Calculated properties

formula; symmetry; system; theory; remark; result
amorphous Al₂O₃ with 7.2 OH per 100 Å² of surface; -; inhibitor layer of trimethylamine (bound by NMe3 → NMe3*), 1.11 nm² cell; optB88-vdW//r2SCAN+rVV10; "r2SCAN+rVV10 missed its lab check on layers' densities and losses; another form might fill its gaps; one patch of a glass that a learned potential made; the slab has a lower form; this layer may not form"; "reaction energy per additional molecule on increasing the coverage from 0 to 0.9 nm⁻² -1.47 eV; reaction energy per additional molecule on increasing the coverage from 0.9 to 1.8 nm⁻² 0.04 eV"
fcc aluminum (100) surface with 7.8 oxygen atoms per square nanometer, deposited at random sites and annealed; -; mean of 2 samples, 128 Å² surface cell; PBEsol + Boltzmann transport; the same calculation in r2SCAN missed its lab check; "drift-momentum loss fraction 1 − p on electron scattering (specular = 0) 0.726; resistivity increase due to surface scattering times film thickness, per surface, for thick films 7.68 μΩ cm nm"
NMe3 adsorbed on bare NiSi(010), in the setting Pnma, whose b is the shortest axis; -; coverage 0.89 per nm², intact; r2SCAN+rVV10; the thin slab distorts; "shortest bond length between an N atom of the adsorbate and an Si atom of the surface 2.05 Å; largest Δd(C-N) on adsorption 0.035 Å; largest Δd(C-H) on adsorption -0.013 Å"
clean InP(110); -; "surface In atom (bonded to 3 P, and to F of the adsorbate; 0.3 Å below the adsorbate-free surface's top heavy atom) beside reacted F2 (split into F (on P) and F (on In)), coverage 0.68 per nm²"; r2SCAN ΔSCF on r2SCAN+rVV10 geometries; "its lab check passed, but had no case like this; its calibration, in a metal, may not carry over; other products may be lower"; In 3d5/2 binding energy (referenced to the vacuum level of the adsorbate-free surface, calibrated to one measured line) 449.01 eV
silicon-rich amorphous SiN:H containing 13 at.% hydrogen (modeled as Si₅₂N₅₆H₁₆); -; reaction Si-N + H2O → Si-OH + H-N of one molecule with one Si-N bond, at one 1.71 Å bond picked as typical, with the attacked Si bonded to 4 N, and the leaving N to 3 Si at angles of 105° and 117° to the bond; rev-vdW-DF2 on r2SCAN+rVV10 geometries; "the same calculation in r2SCAN+rVV10 missed its lab check on reaction energies; the glass is a bond-switching model; other bonds change too; the attacked bond doesn't fully break"; energy of reaction from the separated gas molecule and glass, negative when energetically favored 0.29 eV
gaseous Ga(OiPr); -; name: isopropoxogallium; binary-encounter-Bethe (BEB) theory on Hartree-Fock orbitals with an ωB97M-V threshold; not checked against measurements; "total electron ionization (EI) cross-section maximum 12.4 Å²; electron energy E_max at peak ionization cross section 78 eV"
interstitial oxygen in low-density amorphous InGaZnO₄ (5.24 g/cm³); -; at a site where it rests at charge 0 as a peroxide ion, with O bonded to Ga at 1.89 Å, Zn at 2.11 Å, and O bonded to Ga at 1.93 Å, Zn at 2.18 Å; DFT-r2SCAN; "a learned potential made the glass; not checked against measurements, and a related check on crystals missed; a single hole may be bound too weakly; one site in one model; a lower form of another sort isn't counted; the holes would rather be in the valence band"; "Ec − ε(-1/-2) 1.49 eV; ε(-1/-2) − Ev -0.14 eV"
an interstitial O2 molecule in amorphous In-Ga oxide (In:Ga = 1:2); -; at a site beside a void where it rests at charge 0 as a triplet O2 molecule, with O bonded to In at 2.61 Å, and O bonded to no metal; DD-PBE0; "a learned potential made the glass; not checked against measurements, and a related check on crystals missed; one site in one model"; "Ec − ε(0/-2) 1.13 eV; Ec − ε(0/-1) 1.21 eV; Ec − ε(-1/-2) 1.05 eV"
cyclic C(CC)CCCHCHCH adsorbed on the Ru(10-15) surface; -; -; rev-vdW-DF2; -; "q_ads (Bader) -1.49 e; ΔΦ upon adsorption (1 adsorbate per 1.35 nm²) -0.35 eV; harmonic ν_max of the adsorbate 3083 cm-1"
fluorine incorporated in place of oxygen in an amorphous oxide of In, Ga and Zn in the atomic ratio 1:1:2; -; at an O site originally bonded to In at 2.04 Å, Zn at 2.07 Å, Zn at 2.10 Å, In at 2.17 Å, Fermi level at the conduction band minimum, against ½F2 and ½O2; DFT-HSE06; "a learned potential made the glass; not checked against measurements; one site in one model"; "formation energy in charge state +1 -0.84 eV; formation energy in charge state -1 -0.56 eV"
dissociation of adsorbed BHCl₂ into adsorbed BHCl and Cl on W(110); -; -; RPBE//rev-vdW-DF2; -; "forward activation barrier from the adsorbed reactant 0.11 eV; transition-state level on the energy profile, with the gas-phase reactant as zero -1.39 eV"
dehydrated a-SiO₂ (strained, exposed Si sites, 1.4 free OH nm⁻²); -; "C atom (bonded to H and 2 C; one of 3 alike) of intact adsorbed pyridine, coverage 0.69 per nm²"; r2SCAN ΔSCF on r2SCAN+rVV10 geometries; "not checked against measurements; one small patch, and a learned potential made the glass; the surface is metastable, as it has a lower form; less sure, as electrons probably drifted into a level that the hole pulls down"; "core-level C 1s binding-energy shift (relative to C bonded to H and 2 C in gaseous pyridine, 1.39 and 1.39 Å from its heavy neighbours) 1.29 eV; final-state (screening) part of the C 1s shift (relative to C bonded to H and 2 C in gaseous pyridine, 1.39 and 1.39 Å from its heavy neighbours) -0.72 eV"
H-terminated Si(001)-(2×1) except at the reaction site; -; "reaction SiH3CH3(g) → SiH2CH3* + H* (dissociative adsorption; SiH2CH3 goes to the Ge atom and H to the Si atom) at the two atoms of one dimer (bare Si and bare Ge), 2.36 nm² cell"; HSE06-D3(BJ)//r2SCAN+rVV10; r2SCAN+rVV10 missed its lab check on barriers; "surface reaction barrier from the adsorbed reactant, E_act 0.34 eV; apparent activation energy (TS relative to the separated reactants) -0.29 eV; reverse reaction barrier 2.00 eV"
α-Ti; -; averaged over orientations, single crystal with fully diffuse surfaces; RPBE + a Boltzmann size-effect model; the lattice has imaginary phonons at 295 K in one or more functionals; "resistivity at 295 K for a film thickness of 5 nm 56.8 μΩ-cm; resistivity at 295 K for a film thickness of 10 nm 50.7 μΩ-cm; resistivity at 295 K for a film thickness of 20 nm 47.7 μΩ-cm; resistivity at 295 K for a film thickness of 50 nm 46.1 μΩ-cm"
a-In–Ga–Zn–O with cation ratio In:Ga:Zn = 1:4:1; -; "O atom (neighbours Ga at 1.83 Å (which has 4 O), Ga at 1.89 Å (5 O), Zn at 2.16 Å (4 O); 2.3 Å from the defect) at an O vacancy holding two H (charge 0; as two H on metals; the missing O was bonded to 3 Ga; nearest metals Ga at 1.8 Å, Ga at 2.0 Å, Ga at 2.4 Å, Ga at 2.8 Å and Zn at 3.2 Å)"; r2SCAN ΔSCF; "not checked against measurements; a learned potential made the glass"; O 1s core-level shift (CLS) from the mean O binding energy in the pristine film -0.39 eV
Dy-doped tetragonal (P42/nmc) HfO₂ with Dy on 6.25% of cation sites and compensating vacancies on 1.56% of O sites; -; stress-free, one quasi-random Hf30Dy2O63 cell; DFT (LDA); "not checked against measurements; 4f levels left out"; calculated bandgap energy (counting any defect levels) 4.28 eV
O⁻ formation from gaseous ReOF₂ by electron-induced ion-pair dissociation, leaving ReF₂⁺; -; -; B2GP-PLYP-D3(BJ)//ωB97X-D3(BJ); not checked against measurements; thermochemical threshold Eth(0 K) 14.77 eV
rutile TiO₂ with 2 Sc_Ti and 1 V_O per 8-f.u. cell; -; lowest arrangement found, (001) film at 0% biaxial strain, space group Imm2, the ideal rutile cell's axes a ≤ b; DFT-PBEsol; "not checked against measurements; undoped rutile TiO2 comes out much too soft; includes local shifts around the defects"; "mean polar displacement Δ_Ti along a 0.057 Å; mean Ti polar displacement ⟨ub⟩ 0.057 Å; average c-axis polar displacement of titanium atoms 0.000 Å; ionic polarisation (point-charge model, formal valences) 8.0 μC/cm²"
monoclinic (P21/c) HfO2 with Gd on 6.25% of the cation sites and compensating vacancies on 1.56% of the O sites; -; clamped to the polar phase's (111) plane at -2% biaxial strain, in its own lowest orientation, one quasi-random Hf30Gd2O63 cell; DFT-PBEsol; "not checked against measurements; the monoclinic phase is strongly distorted; 4f levels left out"; calculated bandgap energy (counting any defect levels) 4.01 eV
monoclinic (P21/c) ZrO2 with Y on 6.25% of the cation sites and Nb on 6.25% of the cation sites; -; clamped to the polar phase's (001) plane at -2% biaxial strain, in its own lowest orientation, one quasi-random Zr28Y2Nb2O64 cell; r2SCAN+rVV10; not checked against measurements; "orientationally averaged static dielectric constant, clamped cell 19.5; zero-frequency out-of-plane permittivity, strain-clamped, with the long axis along the film normal and an in-plane twofold axis 16.4; direction-averaged optical permittivity 4.96; smallest principal component of the clamped static dielectric tensor 16.1; intermediate principal value of the clamped static dielectric tensor 20.7; largest principal static εr at constant strain 21.6"
amorphous InGaZnO₄ capped with amorphous Al₂O₃; -; "O atom (bonded to 1 Ga at 1.92 Å, 2 Zn at 1.99 to 2.17 Å and 1 In at 2.29 Å; 2.4 Å from the defect's centre; 5.0 Å into the amorphous InGaZnO4 from the interface) at an O vacancy (charge +2; 6.4 Å into the amorphous InGaZnO4 from the interface) in a stack"; HSE06 ΔSCF; "atoms' shifts narrowly missed their lab check; one small model of the interface; includes a wider rearrangement of the stack; atoms move off their sites; the defect has rebonded away from its first site"; O 1s binding energy shift with respect to the same atom without the defect 1.20 eV
model structure 2 for Si₃N₄ capped with SiO₂; -; "N atom (bonded to 1 H at 1.01 Å and 2 Si at 1.71 to 1.72 Å; 2.3 Å from the defect's centre; 2.6 Å into the amorphous Si3N4 from the interface) at an N dangling bond (backed by two Si) (charge 0; spin moment 1 μB; 1.2 Å into the amorphous Si3N4 from the interface) in a stack"; DFT-HSE06; one small model of the interface; ground-state N partial charge from intrinsic atomic orbitals -0.96 e
a-In–Ga–Zn–O with cation ratio In:Ga:Zn = 10:1:1; -; "H atom (of a hydroxyl; nearest O at 0.976 and 1.89 Å; its O has Ga at 1.89 Å (which has 5 O), In at 2.18 Å (5 O)) at interstitial H (charge -1; as a hydroxyl; nearest metals Zn at 2.3 Å, Ga at 2.4 Å, In at 2.6 Å, In at 2.6 Å and In at 2.9 Å)"; DFT-r2SCAN; "such values missed their lab check, which had only other elements; a learned potential made the glass; it may ionize in a larger cell; metals trap two of the electrons, and in HSE06 such forms are almost never as stable as charge +1; includes a lasting rearrangement of the glass"; "²H quadrupole coupling constant C_Q 0.258 MHz; asymmetry ηQ of the quadrupole coupling tensor 0.09"
hydroxylated monoclinic HfO₂(-111) surface (2.3 terminal OH/nm², 2.3 bridging OH/nm²); -; "C atom (in CO2; bonded to 2 O, and to O of the surface) of reacted CO2 (turned into CHO3 (with OH from the slab, on Hf)), coverage 0.76 per nm²"; r2SCAN ΔSCF on r2SCAN+rVV10 geometries; "not checked against measurements; other products may be lower"; ΔBE_initial(C 1s) vs. C bonded to 2 O in CO₂(g) 0.40 eV
splitting of chemisorbed RuO₃ into adsorbed RuO₂ and an oxygen adatom on Al-terminated RuAl(100); -; -; optB88-vdW//rev-vdW-DF2; this method puts whole depositions too far uphill; surface reaction energy ΔE, each adsorbate in its own cell -0.94 eV
B substituting for Si at the coincidence interface of Si-terminated CoSi2(111) with Ta-terminated WC-type TaN(0001); -; one solute atom per 0.86 nm², matched at 7:12 surface cells, rotated by 10.9°, TaN strained by -2.2% and -2.2%; DFT-r2SCAN; "not checked against measurements; an idealized interface, with no sites tried inside the TaN"; solute segregation energy to the energetically preferred site from a substitutional site in bulk CoSi₂ (negative if bound) -1.76 eV
4H-SiC; P6₃mc; P_Si-V_C pair, in its lowest form at each charge; DD-r2SCAN; "its two charges lie on unlike sites or axes; not checked against measurements"; "ε(0/-1) − Ev 2.69 eV; pressure coefficient of ε(0/-1) − EV 0 meV/GPa; pressure coefficient of the (0/-1) transition level relative to the conduction band, as depth below the CBM 3 meV/GPa"
unsupported 6-cation-layer ZrO₂ (010) slab cleaved from the antipolar Pbca phase; -; indexed on a 10.1 × 5.3 × 5.1 Å cell, with 2 × (O replaced by NH) on each face per 51 Å² cell; one-shot HSE06 on r2SCAN+rVV10 orbitals and geometries; "not checked against measurements; sensitive to the arrangement of H"; ΔIP vs. bare film (bulk VBM reference, mean of both surfaces) -1.48 eV
indium zinc oxide (amorphous, 2 In per 1 Zn); -; "In atom (neighbours O at 2.07, 2.08, 2.23, 2.25, 2.43 and 2.59 Å; nearest metal In at 3.29 Å; 5.42 Å from the defect) at an O vacancy (charge +1; the missing O was bonded to 3 In; nearest metals In at 1.8 Å, In at 2.3 Å, In at 3.4 Å, In at 3.6 Å and In at 3.7 Å)"; DFT-r2SCAN; "a learned potential made the glass; it may ionize in a larger cell; this form is never the stable one in HSE06"; "site-projected s spin magnetisation (PAW sphere) 0.004 electrons; l = 1 projected spin population in the atom's PAW augmentation sphere 0.003 electrons; on-site d spin population (PAW sphere) 0.001 electrons"
the gas-phase dissociation GePhCl3 → GeCl3 + Ph; -; -; PBE0-D3(BJ)//ωB97X-D3(BJ); not checked against measurements; bond dissociation energy at 0 K 3.61 eV
CaSi; Cmcm; Ca on Si's site; PBEsol + dilute-defect thermodynamics; not checked against measurements; effective E_f of the defect in stoichiometric material at low T 3.53 eV
hexagonal close-packed Mg; -; (0001) top surface, current in that plane and perpendicular to [11-20], single crystal with fully diffuse surfaces; r2SCAN + a Boltzmann size-effect model; -; "resistivity at 295 K for a film thickness of 5 nm 9.90 μΩ-cm; resistivity at 295 K for a film thickness of 10 nm 7.59 μΩ-cm; resistivity at 295 K for a film thickness of 20 nm 6.14 μΩ-cm"